First-principles data

Hf<sub>2</sub>S<sub>4</sub>Se<sub>2</sub>Ti in P-3m1
functional: r2SCAN+rVV10
bulk modulus: 38 GPa